Calculated properties

| formula | system | functional | remark | nuclear quadrupole coupling constant C_Q of ²H [MHz] | quadrupole asymmetry parameter η |
|---|---|---|---|---|---|
| amorphous In-Ga-Zn-O (In:Ga:Zn = 3:2:1) | H atom (of a hydroxyl; nearest O at 1.008 and 1.63 Å; its O has Ga at 1.99 Å (which has 5 O), In at 2.25 Å (6 O), In at 2.28 Å (6 O)) at interstitial H (charge +1; as a hydroxyl; nearest metals In at 2.6 Å, In at 2.6 Å, Ga at 2.6 Å, Ga at 2.7 Å and In at 3.0 Å) | HSE06 on r²SCAN geometries | such values missed their lab check, which had only other elements; a learned potential made the glass | 0.179 | 0.07 |
| gallium zinc oxide (amorphous, 1 Ga per 1 Zn) | H atom (neighbours Ga at 1.63 Å (which has 3 O), Zn at 1.88 Å (3 O); nearest O at 2.82 and 2.92 Å) at an O vacancy holding one H (charge -1; as H on metal; the missing O was bonded to 1 Ga and 2 Zn; nearest metals Ga at 1.7 Å, Zn at 2.0 Å, Zn at 2.3 Å, Zn at 2.8 Å and Ga at 3.6 Å) | r²SCAN | such values missed their lab check, which had only other elements; a learned potential made the glass; it may ionize in a larger cell; metals trap two of the electrons | 0.067 | 0.29 |
| amorphous In-Ga-Zn-O (In:Ga:Zn = 2:1:2) | H atom (neighbours Zn at 1.70 Å (which has 4 O), Zn at 1.83 Å (4 O); nearest O at 2.54 and 2.61 Å) at interstitial H (charge -1; as H on metal; nearest metals Zn at 1.7 Å, Zn at 1.8 Å, In at 3.0 Å, Ga at 3.0 Å and In at 3.2 Å) | LAK on r²SCAN geometries | such values missed their lab check, which had only other elements; a learned potential made the glass; usually not the lowest form at this charge | 0.059 | 0.07 |
| amorphous In-Ga-Zn-O (In:Ga:Zn = 1:2:1) | H atom (neighbours Ga at 1.56 Å (which has 3 O); nearest O at 2.59 and 2.62 Å) at interstitial H (charge -1; as H on metal; nearest metals Ga at 1.6 Å, Zn at 2.6 Å, Ga at 2.8 Å, Zn at 2.9 Å and In at 3.0 Å) | HSE06 on r²SCAN geometries | such values missed their lab check, which had only other elements; a learned potential made the glass; usually not the lowest form at this charge; includes a lasting rearrangement of the glass | 0.079 | 0.05 |